Calculations on CH3CH2I* → CH2CH2I* + H* on Mo(110) already carrying 10.7 × 10¹⁴ O adatoms/cm² (slab cell with a surface area of 1.12 nm²) with optB88-vdW//rev-vdW-DF2 (remark: the same calculation in rev-vdW-DF2 missed its lab check on clean surfaces' barriers; the layer has a lower arrangement that the search missed; the barrier may be too high, as the path starts above the reactants' lowest state; the layer rearranges into a higher form than its reference, and a lower one may exist; the clean surface's value is doubtful; further bonds break past the saddle) yield an energy of the transition state less that on the clean surface, both relative to the gas of 1.33 eV.
With rev-vdW-DF2, we obtain for the reaction Ir(cod)(Cp)* → Ir(Cp)* + cod* on Ir(111) precovered with 5.6 CO per nm² (1.61 nm² cell, cod: 1,5-cyclooctadiene) (remark: this method missed its lab check on clean surfaces' barriers; the barrier may be too high, as the path starts above the reactants' lowest state; DFT didn't follow the whole path; the clean surface's value is doubtful) an energy of the transition state less that on the clean surface, both relative to the gas of 0.30 eV.
With optB88-vdW//rev-vdW-DF2, we obtain for the reaction Rh(cod)(Cp)* → Rh(cyclo[CCHCHCHCH])(cod)* + H* on Rh(211) precovered with 7.9 NH per nm² (1.78 nm² cell, cod: 1,5-cyclooctadiene) (remark: the same calculation in rev-vdW-DF2 missed its lab check on clean surfaces' barriers; it binds differently on the clean surface) an energy of the transition state less that on the clean surface, both relative to the gas of 2.23 eV.
With RPBE//rev-vdW-DF2, we obtain for CH3CH2I(ads) → CH3CHI(ads) + H(ads) on chd-precovered (1.9 nm⁻²) Ru(0001) (1.59 nm² cell, chd: 1,3-cyclohexadiene) (remark: only an estimate, as no saddle converged; the clean surface's cell may differ in width; the clean surface's value is doubtful; further bonds break past the saddle; the top lies below the separated reactants or products) an energy of the transition state less that on the clean surface, both relative to the gas of 0.75 eV.